First-principles data

formula & symmetry & case & functional & remark & result \\
\hline
Cd$_{5}$HgS$_{3}$Te$_{3}$ & Cm & +0.8% biaxial strain parallel to (001) & LAK & - & hole mass (harmonic mean over directions) 0.277 m_e \\
Ba$_{3}$MgTa$_{2}$Se$_{9}$ & P$\bar{3}$m1 & - & HSE06 hybrid DFT & - & electron effective mass 0.23 m_e \\
TiPdSi & P-62m & - & HSE06 hybrid DFT & - & lowest optical phonon at the zone centre (negative if imaginary) 99.61 cm⁻¹ \\
Sr$_{2}$HfNiO$_{6}$ & Fm$\bar{3}$m & - & MACE-MPA-0 (machine-learned potential) & - & volume 12.4 Å³/atom \\
Sn$_{5}$SiC$_{4}$ & R3m & at a pressure of 4 GPa & rev-vdW-DF2 & - & volume 16.5 Å³/atom \\
HfScIr2 & P42/mmc & +3.6% uniaxial strain along [100] & r2SCAN+SOC & doubtful: the cells may differ in a second way, such as a distortion that only some of them made, so their differences needn't come from the stated change & density of states within about 0.4 eV of the Fermi level 0.523 states/eV per atom \\
ferroelectric LiTaO3 & R3c & +1.12% shear strain between [0001] and [11-20] & LAK & - & electron effective mass 1.01 m_e \\
Cs$_{3}$NaNb$_{4}$O$_{12}$ & Im$\bar{3}$m & - & r2SCAN meta-GGA & doubtful & hole mass (harmonic mean over directions) 1.267 m_e \\
NaBa$_{2}$O$_{6}$At & Fm$\bar{3}$m & - & PET-MAD-S 1.6 (machine-learned potential) & - & lowest optical phonon at the zone centre (negative if imaginary) -45.28 cm⁻¹ \\
MnPtAl & P6$_{3}$/mmc & - & BEEF-vdW & - & formation energy -0.65 eV/atom \\
SrSc$_{2}$O$_{4}$ & C2/m & - & evGW0@r2SCAN & - & calculated band gap 5.15 eV \\
hexagonal PtSn & - & +0.75% biaxial strain parallel to (11$\bar{2}$0) & r2SCAN meta-GGA & - & density of states within about 0.2 eV of the Fermi level 0.356 states/eV per atom; mean Fermi velocity 9.982 10⁵ m/s; energy relative to the unstrained cell 1.328 meV/atom; mean in-plane stress, positive in tension 1.486 GPa \\
MoO$_{2}$ & Pa$\bar{3}$ & - & DFT-LDA & - & magnetic moment 0.46 μB/atom \\
SnReSe$_{4}$ & P2/m & - & rev-vdW-DF2 & - & magnetic moment 0.14 μB/atom \\
Ti$_{9}$Al$_{3}$CN$_{2}$ & P$\bar{3}$m1 & - & HSE06 hybrid DFT & - & formation energy -0.89 eV/atom \\
TiVMo$_{2}$O$_{6}$ & R3 & +2% [0001] uniaxial strain & mBEEF & doubtful & spin polarisation near the Fermi level -20.44 % \\
WSeTe & P1 & - & MACE-MPA-0 (machine-learned potential) & doubtful: it includes the strain energy of another functional's geometry & formation energy -0.30 eV/atom \\
WPt3 & P63/mmc & - & r2SCAN meta-GGA & - & density of states within about 0.2 eV of the Fermi level 0.557 states/eV per atom \\
Sb$_{8}$SeS$_{5}$Te$_{6}$ & Pm & - & PET-OMat-S+D3(BJ) (machine-learned potential) & without LO-TO splitting & highest zone-center phonon 244 cm-1 \\
NbAlCo & P6$_{3}$/mmc & at the lattice parameters of NbRuCo & DFT-LDA & - & density of states within about 0.2 eV of the Fermi level 0.526 states/eV per atom; largest spin moment on one atom 0.000 μB \\
D022 TaPd3 & I4/mmm & +2.4% uniaxial strain along [100] & DFT (PBEsol) & - & density of states within about 0.2 eV of the Fermi level 0.368 states/eV per atom; mean Fermi velocity 5.190 10⁵ m/s; energy relative to the unstrained cell 4.492 meV/atom; uniaxial stress, positive in tension 4.129 GPa \\
La$_{2}$NiCuSi$_{4}$ & Amm2 & -2.4% biaxial strain parallel to (001) & DFT (PBEsol) & - & volume 17.3 Å³/atom \\
MgHgSe$_{2}$ & P$\bar{6}$m2 & - & PET-MAD-S 1.6 (machine-learned potential) & - & shear modulus (Hill average) 13.72 GPa; Young's modulus (Hill average) 37.48 GPa; elastic constant C11 81.54 GPa; elastic constant C12 60.18 GPa; elastic constant C13 34.79 GPa; elastic constant C33 43.35 GPa \\
LuCoGaO4 & Cm & - & Hartree-Fock & - & magnetic moment 0.00 μB/atom \\